First-principles data

Calculations on yttrium copper telluride (Y₂Cu₂Te) (P-6m2, #187) with PBEsol yield a formation enthalpy of -0.71 eV/atom.
With LDA, we obtain for RaAuSeF (P4/nmm, #129) a formation enthalpy of -1.94 eV/atom.
Calculations on BaSrCaFeO5 (Imm2) (at 2 GPa) with HSE06 yield a computed band gap of 0.00 eV.
With r2SCAN+rVV10, we obtain for cubic manganese hexafluorozirconate (Fm-3m, #225) (ε_biax = +1% in the (001) plane) a V/N of 17.6 Å3/atom.
With HSE06, we obtain for Hf2AlSiGe (Cm) a V/N of 17.2 Å3/atom.
Calculations on zirconium palladium phosphide (ZrPdP) (P-62m, #189) with PBEsol+DMFT yield a largest persistent d-electron local moment in the paramagnet of 0.014 μ_B, a max. instantaneous d moment of 0.781 μ_B and a QP mass enhancement of 1.007.
Calculations on ordered Sn₀.₅Ge₀.₅S₀.₅Te₀.₅ (Pm, #6) with rev-vdW-DF2 yield a K0 of 33 GPa.
With PBEsol, we obtain for strontium lead sulfide (SrPbS₂) (P4/mmm, #123) (remark: without LO-TO splitting) a highest optical phonon frequency at Γ of 214 cm^-1.
With HSE06, we obtain for PbS₂ (lead(IV) sulfide) (Pnnm, #58) a ρ of 5.299 g/cm^3, a mean nearest-neighbour (NN) spacing of 2.373 angstrom, a length of lattice vector a of 5.418 angstrom, a b lattice parameter of 7.021 angstrom, a cell length c of 4.470 angstrom and an average first-shell bond length around the S site of 2.070 angstrom.
With MACE-MPA-0 (machine-learned potential), we obtain for PdCuGa2 (P4/mmm) an arithmetic mean of the Voigt and Reuss shear moduli of 11.42 GPa, a VRH-averaged elastic modulus E of 33.01 GPa, an elastic stiffness constant C11 of 125.9 GPa, an elastic stiffness constant C12 of 73.94 GPa, an elastic stiffness constant C13 of 103.4 GPa and an elastic stiffness constant C33 of 117.4 GPa.
With PBEsol, we obtain for ordered CdPbS₀.₅SeTe₀.₅ (Amm2, #38) a conduction-band effective mass of 0.52 m0.
With HSE06, we obtain for TiCr2 (Fd-3m) (-0.5% uniaxial strain along [111]) a lowest zone-center optical phonon frequency (negative if imaginary) of 243.2 cm^-1.